Calculated properties

* Sb atom dissolved interstitially in amorphous Ta₃₉Al₁₄N₄₇, atom relaxed after insertion at the largest voids, unweighted mean over sites: DFT (r2SCAN) (remark: a learned potential made the glass) Bader effective charge of Sb at its stable site, positive for electron loss -0.93 e, atomic volume of Sb at its relaxed site from Bader analysis 26.8 Å3, Sb magnetic moment at the energy minimum 0 μ_B, first-neighbour distance of the Sb atom at its local energy minimum 2.61 Å